DFT results

With HSEsol, we obtain for TiZrW₂N₄ (P3m1, #156) a calculated band-gap energy of 0.00 eV.
With HISS, we obtain for Bi₂CuNi (P-3m1, #164) a calculated band-gap energy of 0.00 eV.
Calculations on Rb2CdF2Br2 (I4/mmm) with DFT (r2SCAN) yield an electron band mass of 0.44 m_e.
Calculations on InAg₂ (Cmcm, #63) (+1.5% biaxial strain in the (001) plane) with DFT-PBEsol yield an average DOS within approximately ±0.2 eV of the Fermi level of 0.266 states/eV per atom and a mean in-plane normal stress in the tension-positive convention of 1.897 GPa.